cubic perovskite strontium manganite (at 300 kelvin) was studied in r2SCAN+U, where its phonon frequency below which 50% of the heat is carried for a grain size of 100 nm equals 190 cm⁻¹ and its phonon frequency below which 90% of the heat is carried for a grain size of 100 nm equals 373 cm⁻¹.